Simulation summary

compound & system & method & remark & log10 of the desorption rate constant in s⁻¹ (200 °C) & log10 of the desorption rate constant in s⁻¹ (300 °C) & log10 of the desorption rate constant in s⁻¹ (400 °C) \\
\hline
Ir(EtCp)(chd) adsorbed on Ir(211) & chd: 1,3-cyclohexadiene & detailed balance with unit sticking on r2SCAN+rVV10//rev-vdW-DF2 & the same calculation in rev-vdW-DF2 missed its lab check on binding energies & -41.5 & -30.9 & -23.4 \\
HN(CH₃)₂ adsorbate on Mo(111) & - & detailed balance with unit sticking on r2SCAN+rVV10//rev-vdW-DF2 & the same calculation in rev-vdW-DF2 missed its lab check on binding energies & 1.7 & 4.2 & 5.9 \\
Al(CH2CHCH2)Cl2 adsorbed on Al/Ir-terminated IrAl(110) & - & detailed balance with unit sticking on optB88-vdW//rev-vdW-DF2 & the same calculation in rev-vdW-DF2 missed its lab check on binding energies & -9.4 & -4.4 & -0.9 \\
BHCl₂ adsorbate on W(110) & - & detailed balance with unit sticking on RPBE//rev-vdW-DF2 & the same calculation in rev-vdW-DF2 missed its lab check on binding energies & 1.9 & 4.6 & 6.4 \\
surface-bound AlBr₂Cl on aluminum-terminated Al₃Ti(110) & - & detailed balance with unit sticking on optB88-vdW//rev-vdW-DF2 & the same calculation in rev-vdW-DF2 missed its lab check on binding energies & -4.9 & -1.1 & 1.5 \\
CH3F adsorbed on Ru(0001) & - & detailed balance with unit sticking on rev-vdW-DF2 & this method missed its lab check on binding energies & 12.1 & 12.4 & 12.6 \\
AlH₂(CH₂CHCH₂)(ads) on NiAl(110) with Al/Ni termination & - & detailed balance with unit sticking on optB88-vdW//rev-vdW-DF2 & the same calculation in rev-vdW-DF2 missed its lab check on binding energies & -3.6 & 0.0 & 2.6 \\
surface-bound SiF₄ on silicon-terminated NiSi₂(111) & - & detailed balance with unit sticking on optB88-vdW//rev-vdW-DF2 & the same calculation in rev-vdW-DF2 missed its lab check on binding energies & 12.4 & 12.7 & 12.9 \\
CH₃ adsorbed on Si-terminated t-MoSi₂(112) & - & detailed balance with unit sticking on rev-vdW-DF2 & this method missed its lab check on binding energies & -12.7 & -7.7 & -4.2 \\
CH₃NC(CH₃)NCH₂ adsorbate on Ni(111) & - & detailed balance with unit sticking on r2SCAN+rVV10//rev-vdW-DF2 & the same calculation in rev-vdW-DF2 missed its lab check on binding energies & -12.5 & -7.1 & -3.3 \\
cyclo[C(CH₂CH₃)(SiH₃)CHCHCHCH] on Ru/Si-terminated RuSi(110) in the CsCl structure type & - & detailed balance with unit sticking on r2SCAN+rVV10//rev-vdW-DF2 & the same calculation in rev-vdW-DF2 missed its lab check on binding energies & -9.0 & -3.9 & -0.4 \\
CH₃NCH₂ on Si-terminated HfSi(210) (b < c < a setting) & - & detailed balance with unit sticking on optB88-vdW//rev-vdW-DF2 & the same calculation in rev-vdW-DF2 missed its lab check on binding energies & 1.0 & 4.0 & 6.0 \\
adsorbed NH₃ on the Ni-terminated (100) surface of δ-Ni₂Si (axis convention b < a < c) & - & detailed balance with unit sticking on RPBE//rev-vdW-DF2 & the same calculation in rev-vdW-DF2 missed its lab check on binding energies & 7.4 & 8.7 & 9.6 \\
HF adsorbed on Si-terminated NbSi2(10-12) & - & detailed balance with unit sticking on RPBE//rev-vdW-DF2 & the same calculation in rev-vdW-DF2 missed its lab check on binding energies & 13.6 & 13.5 & 13.5 \\
surface-bound Si₂H₆ on silicon-terminated TaSi₂(10-12) & - & detailed balance with unit sticking on r2SCAN+rVV10//rev-vdW-DF2 & the same calculation in rev-vdW-DF2 missed its lab check on binding energies; an adsorbate has partly split & 0.9 & 3.8 & 5.8 \\
CH₃/TiSi₂(021) adsorption system (C49 phase, Si outermost layer, axes ordered a < c < b) & - & detailed balance with unit sticking on optB88-vdW//rev-vdW-DF2 & the same calculation in rev-vdW-DF2 missed its lab check on binding energies & -10.3 & -5.7 & -2.4 \\
AlCl adsorbed on Cu(111) & - & detailed balance with unit sticking on optB88-vdW//rev-vdW-DF2 & the same calculation in rev-vdW-DF2 missed its lab check on binding energies & -6.0 & -2.3 & 0.3 \\
N₂H₄ adsorbate on Rh(211) & - & detailed balance with unit sticking on rev-vdW-DF2 & this method missed its lab check on binding energies & -1.3 & 1.8 & 4.0 \\
surface-bound Al(C₂H₅)₃ on aluminum-terminated RuAl(100) & - & detailed balance with unit sticking on rev-vdW-DF2 & this method missed its lab check on binding energies & 2.0 & 5.0 & 7.1 \\
surface-bound CH₃CCH on silicon-terminated Mo₅Si₃(110) & - & detailed balance with unit sticking on optB88-vdW//rev-vdW-DF2 & the same calculation in rev-vdW-DF2 missed its lab check on binding energies & -9.0 & -4.3 & -1.1 \\
MoOBr on Mo/N-terminated β-Mo₂N(001) & - & detailed balance with unit sticking on optB88-vdW//rev-vdW-DF2 & the same calculation in rev-vdW-DF2 missed its lab check on binding energies & -43.1 & -32.3 & -24.8 \\
AlCl2F adsorbed on Al/Co-terminated CoAl(110) & - & detailed balance with unit sticking on RPBE//rev-vdW-DF2 & the same calculation in rev-vdW-DF2 missed its lab check on binding energies; some starts fell apart, so it may be short-lived & 5.9 & 7.8 & 9.1 \\
AlClI₂(ads) on Al₃Sc(111) with Al/Sc termination & - & detailed balance with unit sticking on r2SCAN+rVV10//rev-vdW-DF2 & the same calculation in rev-vdW-DF2 missed its lab check on binding energies & -7.2 & -3.0 & -0.1 \\
c-[CH₂CH₂CH₂CH₂CH₂] adsorbed on Mo₃Si(110) with Si termination & - & detailed balance with unit sticking on r2SCAN+rVV10//rev-vdW-DF2 & the same calculation in rev-vdW-DF2 missed its lab check on binding energies & 10.9 & 11.7 & 12.2 \\